[r2SCAN] V2AlC (P63/mmc), Fe on V's site: local magnetic moment on Fe = 2.43 μB, Ω_rel = -0.8 Å³, shortest iron-carbon distance = 2.02 angstrom
[r2SCAN] Ni2Al3 (P-3m1), Fe migration by the vacancy mechanism, on Ni's site, paired with a vacancy of Ni: magnetic moment of Fe at the transition state = 1.52 μB, relaxation volume ΔV_rel at the transition state = 3.3 Å³, minimum Fe-Al distance at the transition state = 2.40 angstrom, minimum Fe-Ni distance at the transition state = 2.72 angstrom
[PBEsol on r2SCAN geometries] VN (P-6m2), Fe migration by the vacancy mechanism, on V's site, paired with a vacancy of V: magnetic moment of Fe at the transition state = 1.78 μB
[PBEsol on r2SCAN geometries] W (Pm-3n), Fe migration by the vacancy mechanism, on W's site, paired with a vacancy of W: local magnetic moment on Fe in the most stable configuration = 1.34 μB